Al(CH₂CHCH₂)(C₂H₅)₂ adsorbed on IrAl(110) exposing both Al and Ir atoms by RPBE//rev-vdW-DF2 (remark: the same calculation in rev-vdW-DF2 missed its lab check) → ΔE_ads (negative for stable adsorption) -1.14 eV, ΔEf (vs. Al(s), CH₄(g), H₂(g)) 5.81 eV
interstitial Ir in amorphous W₃₉Si₂₃N₃₈, atom relaxed after insertion at the largest voids, unweighted mean over sites by PBEsol on r2SCAN geometries (remark: the same calculation in r2SCAN missed its lab check; a learned potential made the glass; the glass settled further at some sites; single hops understate the barrier to diffusion) → minimum single-hop barrier 1.66 eV, solution energy at the saddle point of the lowest-barrier hop, relative to bulk Ir 1.85 eV
the reaction Rh(acac)* + O* → Rh* + CH3C(O)2CHC(CH3)O* on Rh(211), acac: acetylacetonate by r2SCAN+rVV10//rev-vdW-DF2 (remark: the same calculation in rev-vdW-DF2 missed its lab check; the slab's lower magnetic state isn't used) → activation energy relative to the separately adsorbed reactants 1.59 eV
amorphous SiBCN network in which 8% of the atoms are hydrogen (simulation cell Si₂₈B₂₄N₅₄C₈H₁₀), one N2 molecule, at the TS, bottleneck of one cell, d(center–nearest atom) = 1.69 Å in the unperturbed host, guest–host d_min = 1.77 Å for N···H by r2SCAN+rVV10 (remark: the glass is a bond-switching model; for the intact gas, which may also react with the glass; what the saddle joins is unconfirmed; the top is approximate, as no saddle converged) → net Bader charge on the molecule -0.11 e, molecular bond length d 1.116 angstrom, maximum displacement magnitude among the glass matrix atoms 0.71 angstrom, host strain energy 0.28 eV
amorphous multicomponent oxide with In, Ga and Zn cations in a mole ratio of 5:1:3, O atom (bonded to 3 In and 1 Zn; 2.61 Å from the defect) at an O vacancy (charge +2; the missing O was bonded to 3 In and 1 Ga; nearest metals In at 2.3 Å, In at 2.3 Å, Ga at 2.5 Å, In at 2.6 Å and In at 3.4 Å) by HSE06 on r2SCAN geometries (remark: such values missed their lab check; a learned potential made the glass) → ¹⁷O quadrupole coupling C_Q (eQV_zz/h) 3.42 MHz
one Cs atom on substrate-free monolayer 1H-WSe₂ with one vacant W site by HSE06+rVV10 on r2SCAN+rVV10 geometries (remark: the same calculation in r2SCAN+rVV10 missed its lab check) → Eb at the lowest-energy site, relative to the free atom (positive = bound) 3.23 eV, penetration transition-state energy vs. free atom 1.28 eV, relative energy of the deepest site (zero: adatom on pristine sheet) -1.81 eV, energy of the penetration transition state referenced to the adatom on the pristine sheet 2.70 eV
CH3OH adsorbed on Si-terminated tetragonal MoSi2(112) by rev-vdW-DF2 (remark: this method missed its lab check) → ΔE_ads (negative for stable adsorption) -0.70 eV, ΔEf (vs. CH₄(g), H₂O(g), H₂(g)) 0.47 eV
Ge-centred dangling bond with Si₂Ge back-bonds near the SiO₂/Si₀.₂₅Ge₀.₇₅(001) interface with Si₀.₂₅Ge₀.₇₅ at its own relaxed lattice constant, d_int = 0.9 Å (in Si₀.₂₅Ge₀.₇₅, from interface #1) by HSE06 (remark: one site in one model; one charge is only metastable; this method failed its lab check on Si and SiC) → energy of the +1/0 transition level relative to the valence-band edge of Si₀.₂₅Ge₀.₇₅ -0.44 eV
amorphous InGaZnO4, O atom (bonded to 1 In and 2 Ga; 3.66 Å from the defect) at an O vacancy (charge 0; the missing O was bonded to 1 In, 2 Ga and 1 Zn; nearest metals In at 1.6 Å, Zn at 2.0 Å, Ga at 2.3 Å, Ga at 2.5 Å and Ga at 2.8 Å) by HSE06 on r2SCAN geometries (remark: such values missed their lab check; a learned potential made the glass) → ¹⁷O quadrupole coupling C_Q (eQV_zz/h) 5.08 MHz
Zr(NEtMe)4 adsorbed on bare Ge(100), with buckled dimers (p(2×2)), coverage 0.39 per nm², intact by r2SCAN+rVV10 (remark: this method missed its lab check) → binding energy to the surface (negative if bound) -2.81 eV
β-Si₃N₄(0001) (clean surface), etch step *NH + HBr(g) → Br (on 1 Si) + *NH-H (HBr splitting its H-Br bond; once the site has reacted with 1 HBr), lateral cell size: 1.50 nm² by rev-vdW-DF2//r2SCAN+rVV10 (remark: not checked against measurements; the surface is metastable, as it has a lower form) → reactant adsorption energy (negative if bound) -0.82 eV, reaction energy from separated reactants to product -1.86 eV
elementary step AlH(N(CH₃)₃)* → AlH* + N(CH₃)₃* over the Al/Sc-terminated Al₃Sc(111) slab by harmonic transition-state theory on RPBE//rev-vdW-DF2 → log10(k1/s⁻¹), forward step, T = 200 °C 9.7, log10(k1/s⁻¹), forward step, T = 300 °C 10.4, log10(k1/s⁻¹), forward step, T = 400 °C 10.8, log10 of the backward rate constant in site⁻¹ s⁻¹ at 300 °C and unit coverages 10.4
atomic Cl adsorbed on Si(100)-(2×1), with one Cl on each dimer atom, coverage 0.85 per nm² by r2SCAN+rVV10 (remark: a bond of the surface opens) → min. d(Cl–Si), adsorbate Cl to surface Si 2.06 angstrom
CH₃CH(CH₃)CHC(CH₃)CH₃(a) → CH₃C(CH₃)CHC(CH₃)CH₃(a) + H(a) on the Ru(10-11) facet by r2SCAN+rVV10//rev-vdW-DF2 (remark: not checked against measurements) → ΔE_rxn (species adsorbed separately) -0.68 eV
hexagonal La₂O₃, Ruᵢ center by DD-RSH-CAM (remark: a lower state may be missing; less sure for a partly filled d or f shell; r2SCAN misplaces the host's 4f levels; the host's gap may be too wide; this method missed its lab check) → (1+/0) level relative to the valence band maximum 4.64 eV, (1+/0) level's depth below the conduction band minimum 1.64 eV
zinc-blende GeSi [F-43m], Ru on Si's site by DD-RSH-CAM → nearest-neighbour Ru–Ge distance, charge state 0 2.36 angstrom, Δr(Ru) from the lattice site, q = 0 0.08 angstrom, nearest-neighbour Ru–Ge distance, charge state -1 2.35 angstrom, Δr(Ru) from the lattice site, q = -1 0.09 angstrom
w-AlN, Naᵢ center, charge state +1, free-carrier scattering neglected, defect concentration 1 × 10²⁰ cm⁻³, directionally averaged by HSE06 (partly with r2SCAN force constants) + T-matrix and Boltzmann transport (remark: the same calculation in r2SCAN missed its lab check on dopants that give free carriers; the defect's scattering is probably a little low) → LTC at 300 K with the defect modelled as massless and altering only the interatomic force constants 227 W/m-K
clean GaN (10-10) facet, reaction NH3(g) → NH2* + H* (dissociative adsorption; NH2 goes to the Ga atom and H to the N atom) at two bonded surface atoms (bare Ga and bare N), 1.32 nm² simulation cell by r2SCAN+rVV10 (remark: not checked against measurements) → adsorption energy before reaction (negative if bound) -1.67 eV
wurtzite Ga₀.₇₅Sc₀.₂₅N doped with O (6.25% of anion sites), charge-compensated by cation vacancies (2.08% of cation sites), fully relaxed, one Ga₃₅Sc₁₂N₄₅O₃ SQS, uniform switching through the layered hexagonal (P6_3/mmc) structure by LDA (remark: not checked against measurements) → energy barrier for polarization reversal 227.2 meV per formula unit, energy offset of the reversed-polarization state from the starting state, without dopant migration 10.1 meV per formula unit
amorphous Ga-Zn oxide (Ga:Zn = 5:1), O atom (bonded to 3 Ga; 3.73 Å from the defect) at interstitial H (charge +1; as a hydroxyl; nearest metals Ga at 2.5 Å, Ga at 2.5 Å, Zn at 2.5 Å, Zn at 2.5 Å and Ga at 2.6 Å) by r2SCAN (remark: not checked against measurements; a learned potential made the glass; includes a lasting rearrangement of the glass; without the cell's charged background, about 0.2 eV higher per unit of positive charge; with the core hole its sign may differ) → initial-state contribution to the O 1s binding energy shift from the average over O atoms in the defect-free film 0.50 eV, ΔEB(O 1s, initial state) with respect to the same site in the defect-free cell 0.18 eV
the gas-phase dissociative ionization e⁻ + SeOF4 → SeF4⁺ + O + 2 e⁻ by PBE0-D3(BJ)//ωB97X-D3(BJ) (remark: not checked against measurements) → 0 K thermochemical threshold energy 14.04 eV
the gas-phase ion-pair formation e⁻ + WO2(NEtMe)2 → WO(NEtMe)2⁺ + O⁻ + e⁻ by ωB97M-V//ωB97X-D3(BJ) (remark: not checked against measurements) → 0 K thermochemical threshold energy 11.90 eV
Co on W's site beside a vacancy of S in free-standing monolayer 2H-WS2 by r2SCAN+rVV10 (remark: such values missed their lab check) → (1-/2-) level relative to the valence band maximum 2.67 eV, (1-/2-) level's depth below the conduction band minimum -0.70 eV, vacuum-aligned ε(-1/-2) -3.28 eV
hexagonal SiC [P6₃mc], Si-site Mo at the Si-core 90° partial (Shockley type, basal plane), 4H polytype, Burgers vector 1/3⟨1-100⟩, line along ⟨11-20⟩, glide plane (0001), core structure: glide set, with the double-period reconstruction, one defect per 12.3 Å of line by r2SCAN (remark: this method missed its lab check in Si) → binding energy to the dislocation in charge state 0 (positive = attractive) 1.11 eV, binding energy to the dislocation in charge state +1 (positive = attractive) 1.24 eV